Simulation summary

* Ba2Mg2Ga in C2/c, neutral gallium interstitial, pure-element reservoirs, 40-atom supercell: HSE06 (remark: doubtful: it includes the strain energy of another functional's geometry) ΔEf 0.33 eV
* PdCu2In in P4/mmm, neutral copper monovacancy, pure-element reservoirs, 32-atom supercell: HSE06 (remark: doubtful: it includes the strain energy of another functional's geometry) ΔEf 0.51 eV
* SrAgBiSe3 in P2_1/m, neutral bismuth monovacancy, pure-element reservoirs, 24-atom supercell: r²SCAN+D3(BJ)-ATM ΔEf 3.51 eV
* RhZn15 in P312, neutral Zn vacancy (site 2 of 5), 48-atom cell, Rh-rich: PBEsol ΔEf 0.19 eV
* Ti4SnBiN2 in P-6m2, neutral bismuth monovacancy, pure-element reservoirs, 32-atom supercell: SevenNet-l3i5 (machine-learned potential) ΔEf 0.24 eV
* Ga5AlNP5 in Pm, neutral phosphorus on the gallium site (site 1 of 5), pure-element reservoirs, 24-atom supercell: r²SCAN+D4 (remark: doubtful: it includes the strain energy of another functional's geometry) ΔEf 2.79 eV
* SrSnS2F in P4/nmm, neutral tin monovacancy, pure-element reservoirs, 40-atom supercell: PET-MAD-S 1.6 (machine-learned potential) ΔEf 2.61 eV
* ordered Hf1.5Zr0.5CN in C2/m, neutral hafnium monovacancy (next to 3 C and 3 N), pure-element reservoirs, 32-atom supercell: PET-OMAD-S (machine-learned potential) ΔEf 5.57 eV